First-principles data

The reaction O-Zr(NMe2)3* + OH → O-Zr(NMe2)2(OH)* + NMe2 (ligand's substitution by a radical; following O-H* + Zr(NMe2)4 → O-Zr(NMe2)3* + HNMe2; the grafted Zr is bonded to two O of the surface) on monoclinic ZrO2(-111) with a bridging hydroxyl coverage of 4.5 OH/nm² (1.33 nm² cell) was studied in ωB97M-V//r2SCAN+rVV10 (remark: not checked against measurements), where its energy of reaction between isolated reactants and isolated products equals -1.80 eV. A C atom (in C6O6W; bonded to O and W; C-O 1.15 Å, C-W 2.02 Å) of reacted W(CO)6 (turned into C6H2NO6W (with NH2 from the slab, on Hf)) on aminated m-HfO2(001) (3.8 μ-NH2 nm⁻², 3.8 μ-OH nm⁻²) (coverage 0.95 per nm²) was studied in HSE06 ΔSCF on r2SCAN+rVV10 geometries (remark: its lab check passed, but had no case like this; the surface is metastable, as it has a lower form; other products may be lower), where its EB(C 1s) (adsorbate-free surface E_vac = 0, calibrated to one experimental line) equals 291.26 eV. A Ca substitutional on Al in ScAl7N8 (space group Cm, No. 8) (an ordered alloy, on the 2a site with 4 N neighbours at a mean 1.91 Å, with the pure elements as reservoirs) was studied in r2SCAN with HSE06 band edges (remark: not converged with the cell's size; not checked against measurements), where its defect formation energy with EF halfway between the VBM and CBM equals 2.41 eV and its most stable charge state with the Fermi level at midgap equals -1 e. The reaction Al(THF)* + THF(g) → Al(THF)2* at the added Al atom (originally bonded to 5 F) on α-AlF3(01-12) with one added AlF3 unit (1.92 nm² cell) was studied in HSE06-D3(BJ)//r2SCAN+rVV10 (remark: not checked against measurements; a state may be metastable), where its reaction energy for uptake of the ligand equals -1.59 eV. the oxidative attack of ClO⁻ on the Si–Si bond of the SiH(OH)2–SiH3 cluster model of Si in water (3 further explicit waters, etchant at 1 mol/L, multistep oxidation) was studied in DLPNO-CCSD(T)/CBS//B3LYP-D4 plus ωB97M-V/SMD solvation (remark: this method missed its lab check; the change with temperature is unreliable; only the oxidant's O transfer was searched, and its Cl transfer may be much faster), where its log10 of the Eyring rate constant per bond (s⁻¹) at 80 °C and 1 M etchant equals 5.7. Within ωB97M-V/SMD//B3LYP-D4, the formation of CH3(NHCH3) and SiF4 from SiF3(N(CH3)2) and HF in aqueous solution (undissociated molecules at 1 mol/L in pure water, no explicit solvent) (remark: checked against only a few measurements; the continuum hydrates HF too weakly) is found to have a G(products) − G(reactants) at 25 °C of -59.7 kJ mol⁻¹ and a ΔrE (electronic) of -56.6 kJ mol⁻¹. Zr on Si's site next to interstitial Na in α-quartz SiO2 (space group P3221) (charge 0, spin 1/2, about C1 symmetry, nucleus: O with 2 Si at 1.62 to 1.63 Å, 3.32 Å from the atom with the most spin) was studied in PBEsol on HSE06 geometries (remark: this charge is never the stable one), where its ¹⁷O isotropic hyperfine coupling constant equals -19.5 MHz, its uniaxial hyperfine constant b of the oxygen-17 nucleus (A∥ = a + 2b) equals -1.31 MHz, its quadrupolar coupling constant χ of oxygen-17 equals -5.13 MHz and its spin density integrated over the atom's Voronoi cell equals 0.026 electrons. An O atom (bonded to 5 In at 2.22 to 2.52 Å) in amorphous In2O3 (defect-free, quenched sample 6) was studied in r2SCAN with semicore states (remark: such values missed their lab check; a learned potential made the glass), where its ¹⁷O quadrupolar coupling constant C_Q equals -2.82 MHz. A Ru substitutional on Dy in bixbyite Dy2O3 (on the 8a site with 6 O neighbours at a mean 2.28 Å) was studied in r2SCAN with HSE06 band edges (remark: not converged with the cell's size; less sure for a partly filled d or f shell; a charge may not be stable; the carriers may be the host's own; the host's gap may be too narrow), where its (+3/+2) level relative to the valence band maximum equals 0.26 eV and its (+3/+2) level's depth below the conduction band minimum equals 5.19 eV. Within HSE06, Ag on Si's site in beta-Si3N4 (space group P63/m) (charge -1, spin 1, about Cs symmetry, nucleus: N with 3 Si at 1.72 to 1.74 Å, 4.62 Å from the atom with the most spin) is found to have a smallest-magnitude principal value of the ¹⁴N hyperfine tensor of 2.44 MHz, a ¹⁴N HFC principal value Aii (second largest in magnitude) of 2.52 MHz, a principal ¹⁴N hyperfine coupling constant of largest magnitude of 6.53 MHz and a core-polarization correction to the ¹⁴N Fermi-contact hyperfine coupling of -1.25 MHz. Within r2SCAN+rVV10, the band of the in-plane vibration of H bonded to three Mo (mixed with the up-and-down vibration of H bonded to three Mo; 2 modes per cell) at the reacting site before the step SiH3* → SiH2* + H* (earlier: SiH4 dissociates at its bond to H) on pristine Mo(110) slab (1.1 nm² cell) (remark: such values missed their lab check in r2SCAN+rVV10) is found to have a lowest harmonic frequency in the band of 760 cm-1 and a harmonic wavenumber of the highest mode in the band of 778 cm-1. Within r2SCAN, Sb diffusion via vacancies in CoSi2 (space group Fm-3m, No. 225) (on Si's site, paired with a vacancy of Si, rich limits set by the pure elements or spontaneous vacancies, ignoring other compounds) (remark: this method missed its lab check; an upper bound; diffusion in real samples may be far faster) is found to have a Co-rich activation energy for diffusion via equilibrium vacancies of 3.21 eV and a Si-rich activation energy for diffusion via equilibrium vacancies of 3.83 eV.